Simulation summary

| Compound | Symmetry | Case | Theory | Remark | Result |
|---|---|---|---|---|---|
| GaSb | F-43m | antiphase boundary on (110), with 10×10²⁰ free holes per cm³ | DFT-r2SCAN | - | normal displacement across the fault (positive for expansion) 0.019 Å |
| the intrinsic stacking fault on (111) in a random zinc-blende Al0.25In0.75As alloy | - | without segregation | DFT-r2SCAN | - | increase in separation across the fault, along the fault normal 0.022 Å |
| Ru | P6$_{3}$/mmc, #194 | (10-12) CTB | DFT-r2SCAN | rough | normal displacement across the fault (positive for expansion) 0.09 Å |
| Cd | P6$_{3}$/mmc, #194 | intrinsic I$_{2}$ fault on the (0001) plane | DFT-r2SCAN | rough | normal displacement across the fault (positive for expansion) 0.10 Å |
| Si | P6$_{3}$/mmc, #194 | intrinsic I$_{2}$ fault on the (0001) plane | DFT-r2SCAN | - | normal displacement across the fault (positive for expansion) -0.051 Å |
| Pt | Fm-3m, #225 | (111) CTB, 2% in-plane biaxial compression | DFT-r2SCAN | rough | normal displacement across the fault (positive for expansion) 0.04 Å |
| Al$_{3}$Sc | Pm-3m, #221 | superlattice intrinsic stacking fault on the (111) plane, displacement vector 1/3[-1-12], under 2% biaxial tension in the fault plane | DFT-r2SCAN | rough | normal displacement across the fault (positive for expansion) -0.13 Å |
| Re | P6$_{3}$/mmc, #194 | four-layer cubic inclusion on (0001), for the two interfaces together | DFT-r2SCAN | rough | normal displacement across the fault (positive for expansion) 0.04 Å |
| InP | F-43m, #216 | antiphase boundary with (110) as its boundary plane, laterally shifted from the ideal geometry, n = 2×10²⁰ cm⁻³ | DFT-r2SCAN | - | normal displacement across the fault (positive for expansion) -0.004 Å |
| Ag | Fm-3m, #225 | (111) CTB | DFT-r2SCAN | rough | normal displacement across the fault (positive for expansion) 0.01 Å |
| CdTe | F-43m, #216 | shifted (110) antiphase boundary, with an in-plane translation away from the ideal structure | DFT-r2SCAN | - | normal displacement across the fault (positive for expansion) 0.322 Å |
| ZnTe | F-43m, #216 | (111) extrinsic stacking fault | DFT-r2SCAN | - | normal displacement across the fault (positive for expansion) 0.035 Å; electron potential-energy step across the fault, towards the cation face -0.018 eV |
| SiC | F-43m, #216 | antiphase boundary with (110) as its boundary plane, translated parallel to the fault from the ideal position, compressed 3% perpendicular to it at constant stress, mechanical work included | DFT-r2SCAN | - | normal displacement across the fault (positive for expansion) 0.077 Å |
| ZnS | F-43m, #216 | (111) intrinsic stacking fault, ε$_{zz}$ = −3% (z ∥ plane normal), enthalpy at the corresponding fixed σ$_{zz}$ | DFT-r2SCAN | - | normal displacement across the fault (positive for expansion) 0.027 Å; electron potential-energy step across the fault, towards the cation face 0.030 eV |
| Mg | P63/mmc | I1 stacking fault on (0001) | DFT-r2SCAN | rough | normal displacement across the fault (positive for expansion) 0.01 Å |
| Hf | P63/mmc | I1 stacking fault on (0001), under 3% compressive strain along the plane's normal, counting the work against that constant stress | DFT-r2SCAN | rough | normal displacement across the fault (positive for expansion) 0.05 Å |
| Mo | Im-3m, #229 | (112) CTB, ε$_{zz}$ = −3% (z ∥ plane normal), enthalpy at the corresponding fixed σ$_{zz}$ | DFT-r2SCAN | rough | normal displacement across the fault (positive for expansion) 0.07 Å |
| Ti | P6$_{3}$/mmc, #194 | intrinsic I$_{2}$ fault on the (0001) plane, ε$_{zz}$ = −3% (z ∥ plane normal), enthalpy at the corresponding fixed σ$_{zz}$ | DFT-r2SCAN | rough | normal displacement across the fault (positive for expansion) 0.09 Å |
| the midpoint of the slip by 1/6[11-2] on (111) in a random fcc Ag0.917Al0.083 alloy | - | without segregation | DFT-r2SCAN | rough | increase in separation across the fault, along the fault normal 0.07 Å |
| C | Fd-3m | intrinsic stacking fault on (111), under 3% tensile strain along the plane's normal, counting the work against that constant stress | DFT-r2SCAN | - | normal displacement across the fault (positive for expansion) 0.05 Å |
| I$_{2}$ stacking fault on the (0001) plane of a chemically disordered hcp Ru$_{0.833}$W$_{0.167}$ alloy | - | before any segregation | DFT-r2SCAN | rough | increase in separation across the fault, along the fault normal 0.07 Å |
| BN | P6$_{3}$mc, #186 | four-layer cubic inclusion on (0001), for the two interfaces together | DFT-r2SCAN | - | normal displacement across the fault (positive for expansion) -0.077 Å; electron potential-energy step across the fault, towards the cation face -0.169 eV |
| Sc | P6$_{3}$/mmc, #194 | (10-12) CTB | DFT-r2SCAN | rough | normal displacement across the fault (positive for expansion) -0.10 Å |
| InN | P6$_{3}$mc, #186 | (11-20) PSF, fault vector 1/2[1-101] | DFT-r2SCAN | - | normal displacement across the fault (positive for expansion) 0.224 Å |